Calculated properties

Calculations on the capture of a free electron by vapor-phase CF₃OCHF₂ with dissociation to CF₃O⁻ + CHF₂ (parent molecule: difluoromethyl trifluoromethyl ether) with CCSD(T)//ωB97X-D3(BJ) (remark: not checked against measurements) yield a thermochemical threshold energy at 0 K of 0.06 eV.
With ωB97M-V//ωB97X-D3(BJ), we obtain for gaseous Ru(EtCp)Me(CO) (name: carbonyl(ethylcyclopentadienyl)(methyl)ruthenium) a change in the cation's energy on relaxing from the neutral's geometry of -0.47 eV and a change in the anion's energy on relaxing from the neutral's geometry of -0.40 eV.
With DFT-r2SCAN, we obtain for interstitial H in alpha-quartz SiO2 (P3221) (in the lowest form on its migration path) (remark: not checked against measurements) a relaxation volume (charge +1, Fermi level at the valence band top) of -0.9 Å³ and a relaxation volume (charge +1, Fermi level at the conduction band bottom) of 14.0 Å³.
Calculations on S* on Ru(0001) with 1 ML H* in fcc hollows (adsorbate surface density 0.99 × 10¹⁸ m⁻²) with r2SCAN+rVV10 (remark: not checked against measurements) yield an adsorption energy (negative if bound) of -4.34 eV.
Calculations on the gas-phase reaction Si(vinyl)Cl3 → SiCl3 + vinyl with a collision-limit estimate on ωB97M-V//PBE0-D3(BJ) (remark: not checked against measurements) yield a log10 of an upper bound on the high-pressure rate constant in s⁻¹ (200 °C) of -27.7, a log10 of an upper bound on the high-pressure rate constant in s⁻¹ (300 °C) of -19.5 and a log10 of an upper bound on the high-pressure rate constant in s⁻¹ (400 °C) of -13.7.
With optB88-vdW//r2SCAN+rVV10, we obtain for the reaction Hf(NMe2)4 → C8H23HfN4* + H* (by C-H scission; Hf(NMe2)4 = tetrakis(dimethylamido)hafnium) at a full inhibitor layer of aniline (bound by aniline → C6H6N* + ½ H2; 2.6 per nm²), less one molecule per cell, on bare Mo(110) (1.54 nm² cell) (remark: not checked against measurements) a transition-state energy (relative to the separated reactants) of -0.53 eV, an activation barrier (from the adsorbed state) of 0.62 eV, a shift of the transition-state energy by the inhibitor (inhibited less uninhibited surface, each at its best site) of 2.24 eV and a reaction energy (from the separated reactants to the adsorbed products) of -1.68 eV.
With DD-PBE0, we obtain for an interstitial O2 molecule in amorphous InGaZnO4 (Fermi level at the conduction band minimum, against O2 gas) (remark: a learned potential made the glass; not checked against measurements, and a related check on crystals missed; without dispersion) a standard deviation over sites beside voids of the formation energy (charge 0) of 0.45 eV, a standard deviation over sites beside voids of the formation energy (charge -1) of 0.30 eV and a standard deviation over sites beside voids of the formation energy (charge -2) of 0.31 eV.
With DFT-r2SCAN, we obtain for (10-10) cleavage with B replacing Al atoms at the fracture plane in AlN (P6₃mc) (wurtzite-type, 1 B per 4 planar primitive cells (1.62 at./nm²), electrically neutral cell, fracture through the 1.79 Å gap between atomic planes, Al and N in the outermost layer of each face) (remark: on a k-mesh that may miss the band edges) a computed band gap (at a rigid opening of 0.25 Å) of 4.62 eV, a computed band gap (at a rigid opening of 0.45 Å) of 4.34 eV, a computed band gap (at a rigid opening of 0.65 Å) of 3.99 eV, a computed band gap (at a rigid opening of 0.9 Å) of 3.42 eV, a computed band gap (at a rigid opening of 1.4 Å) of 2.49 eV and a computed band gap (at a rigid opening of 2.2 Å) of 1.80 eV.
With transition-state theory on r2SCAN+rVV10, we obtain for the reaction Si-H* + Hf(NMe2)4 → Si-Hf(NMe2)3* + HNMe2 (Hf(NMe2)4 = tetrakis(dimethylamido)hafnium) at a full inhibitor layer of butylphosphonic acid (bound by BuPO3H2 + H* → PC4H10O3* + H2; 5.1 per nm²), less one molecule per cell, on silicon (100) surface, 2×1 dimer reconstruction, with one hydrogen atom on each dimer atom (at a gas pressure of 10 Pa, in a 1.18 nm² simulation cell) (remark: not checked against measurements; a structure isn't fully relaxed; a surface atom is drawn up, over an unknown barrier; from a constrained structure, not a true saddle; its electronic state is in doubt; other bonds change too; the final products' energy is unknown; with estimated vibrations) a log10 of the net rate per site in s⁻¹, ignoring competing reactions (150 °C) of -84.4, a log10 of the net rate per site in s⁻¹, ignoring competing reactions (250 °C) of -69.4 and a log10 of the net rate per site in s⁻¹, ignoring competing reactions (350 °C) of -59.2.
Calculations on gaseous FNO2⁺ (doublet, in loosely held pieces, cation of: nitryl fluoride) with ωB97X-D3(BJ) yield a shortest N-O distance of 1.111 Å and a N-F distance of 2.769 Å.
With r2SCAN+rVV10 on rescaled r2SCAN geometries, we obtain for the bound F–vacancy pair, with the vacancy on the Al site, in Mo₃Al (Pm-3n) (F adjacent to 5 Mo, relative to the defect-free crystal and gas-phase F₂, pure Al as reservoir for the removed Al) (remark: not checked against measurements) a solution energy (without zero-point energy) of 2.25 eV and a solution energy (with zero-point energy from r2SCAN) of 2.27 eV.
With r2SCAN+rVV10, we obtain for W adatom on a free-standing 1T-HfSe₂ monolayer containing a single top-layer Se vacancy (binding site reached from above the sheet) a Bader charge of W of -0.12 e, a Hirshfeld moment of W of 0.00 μB, a net spin moment of 0 μB, a shortest W-Se distance of 2.47 Å and a shortest W-Hf distance of 2.75 Å.
Calculations on the transition state for CH₃CH₂SH + Si(CH₃)(OSiH₃)₃ → CH₄ + Si(OSiH₃)₃(SCH₂CH₃) in the gas phase (singlet path; second reactant: a molecular model of a methyl; surface modeled: a low-k organosilicate) with ωB97X-D3(BJ) yield a H-S distance (breaking bond) of 1.74 Å, a H-S Mayer bond order (breaking bond) of 0.38, a Si-C distance (breaking bond) of 2.11 Å, a Si-C Mayer bond order (breaking bond) of 0.65, a H-C distance (forming bond) of 1.32 Å and a H-C Mayer bond order (forming bond) of 0.41.
Calculations on Nb substituting for Ru at the unstable stacking fault for [001] slip on the (110) plane of RuAl (Pm-3m) with DFT-r2SCAN (remark: this method probably overstates the magnetism) yield a Bader charge of Nb (on the site nearest the fault plane) of 0.60 e, a distance from Nb to its nearest atom (on the site nearest the fault plane) of 2.544 Å, a Bader charge of Nb (far from the fault) of 0.84 e and a distance from Nb to its nearest atom (far from the fault) of 2.743 Å.
With r2SCAN-D4//ωB97X-D3(BJ), we obtain for gaseous GeMe3(StBu) (name: (tert-butanethiolato)trimethylgermane) (remark: not checked against measurements; the ion is at best metastable) an adiabatic electron affinity of -0.44 eV and an anion vertical detachment energy of 1.17 eV.
With rev-vdW-DF2, we obtain for an ordered monolayer of the thiol C10H5F17S (R-SH → RS* + ½ H2, R = 1H,1H,2H,2H-perfluorodecyl) on (110) face of bare tantalum (3.72 molecules per square nanometre, with 2 in the computational cell) (remark: not checked against measurements) a reaction energy per molecule (from the uncoated surface and the gas, negative if favourable) of -3.47 eV, a reaction energy per area (from the uncoated surface and the gas, negative if favourable) of -12.9 eV/nm² and a work function of the uncoated surface of 5.06 eV.
Calculations on water-induced Ge–Si bond scission in aqueous GeH(SiH₃)(OH)-SiH₃ (a molecular model of SiGe) (3 further explicit waters, in pure water, a second alternative to the lowest path found, direct path with no adduct) with ωB97M-V/C-PCM//B3LYP-D4 (remark: this method missed its lab check; ωB97M-V's barriers for Ge and SiGe are far above those from measured etch rates) yield a Gibbs energy barrier at 25 °C (largest rise from the reactants or any minimum reached first) of 174.4 kJ/mol.
With HSE06 on r2SCAN geometries, we obtain for an O atom (bonded to 3 Ga; 2.37 Å from the defect) at an O vacancy (charge +2; the missing O was bonded to 3 Ga; nearest metals Ga at 2.0 Å, Ga at 2.1 Å, Ga at 2.7 Å, Ga at 3.0 Å and Ga at 3.0 Å) in amorphous-phase Ga₂O₃ (remark: such values missed their lab check; a learned potential made the glass) a quadrupole coupling C_Q of ¹⁷O of 5.73 MHz.
With r2SCAN+SOC, we obtain for Hf₅NiSn₃ (P6₃/mcm) (r2SCAN-relaxed structure) a ballistic conductance per area (across the (0001) plane) of 0.602 ×10¹⁵ S/m², a ballistic conductance per area (across the (10-10) plane) of 0.278 ×10¹⁵ S/m², a ballistic conductance per area (across the (11-20) plane) of 0.283 ×10¹⁵ S/m² and a ballistic conductance per area (across the (10-11) plane) of 0.500 ×10¹⁵ S/m².
With RPBE, we obtain for an ordered alloy with Pb substituting for 1 of 16 Ge atoms in Ge (Fd-3m) (neutral Ge₁₅Pb supercell, space group F-43m, uniaxial tension along [111], all other stress components relaxed) a true tensile stress (at 15% tensile strain) of 8.96 GPa, a true tensile stress (at 17.5% tensile strain) of 8.82 GPa and a true tensile stress (at 20% tensile strain) of 8.26 GPa.
Calculations on D022 TaNi3 (I4/mmm) with RPBE + Boltzmann transport (remark: the same calculation in r2SCAN missed its lab check) yield a phonon-limited resistivity at 295 K (along a) of 9.44 μΩ cm, a phonon-limited resistivity at 295 K (along c) of 13.4 μΩ cm and a phonon-limited resistivity at 295 K (averaged over directions) of 10.5 μΩ cm.
Calculations on the gas-phase reaction SnFCl3 → SnCl3 + F with a collision-limit estimate on CCSD(T)//PBE0-D3(BJ) (remark: not checked against measurements) yield a log10 of an upper bound on the high-pressure rate constant in s⁻¹ (200 °C) of -32.6, a log10 of an upper bound on the high-pressure rate constant in s⁻¹ (300 °C) of -23.9 and a log10 of an upper bound on the high-pressure rate constant in s⁻¹ (400 °C) of -17.8.
With binary-encounter-Bethe (BEB) theory on Hartree-Fock orbitals with an ωB97M-V threshold, we obtain for gaseous Htfac (name: trifluoroacetylacetone (enol)) (remark: not checked against measurements) an electron energy at the peak of the ionization cross section of 100 eV.
Calculations on N substituting for Si at the (0001) stacking fault, (4,1) in Zhdanov notation, in SiC (P6₃mc) (polytype 4H, Zhdanov numbers along the outward normal of the Si face, net charge +1) with r2SCAN (VASP) yield a Bader charge of N (on the site nearest the fault plane) of -0.6 e, a shortest N-C distance (on the site nearest the fault plane) of 1.687 Å, a displacement of N off its site (on the site nearest the fault plane) of 0.00 Å, a Bader charge of N (far from the fault) of -0.6 e, a shortest N-C distance (far from the fault) of 1.678 Å and a displacement of N off its site (far from the fault) of 0.00 Å.